Calculated properties

(100)-oriented 180° domain wall in tetragonal BaTiO3, at -2.5% biaxial strain across the polar axis; HSE06 on r2SCAN+rVV10 geometries (remark: not checked against measurements; may not be converged with the cell's length); Peierls barrier of the domain wall per unit area: 163.2 mJ/m²